## a-SiO2 (4.1 OH/nm²), reaction O-H* + HfCp(OMe)3 → O-Hf(C5H5)(OMe)2* + MeOH (HfCp(OMe)3 = (cyclopentadienyl)trimethoxohafnium) at a full inhibitor layer of (dimethylamino)trimethylsilane (bound by SiMe3(NMe2) + H* → SiC3H9* + C2H7N; 2.8 per nm²), supercell area 1.45 nm², p_gas = 10 Pa
transition-state theory on ωB97M-V//r2SCAN+rVV10 results
remark: not checked against measurements; one patch of a glass that a learned potential made; the slab has a lower form; with estimated vibrations
Arrhenius activation energy of the surface reaction starting from the adsorbed state at 250 °C: 1.21 eV
log k (base 10, k in s⁻¹) for the surface reaction from the adsorbed state at 250 °C: -4.4
log10 of the rate constant of the reverse reaction in s⁻¹ at 250 °C: 9.1
log10 of the reaction probability per surface collision at 250 °C: -15.7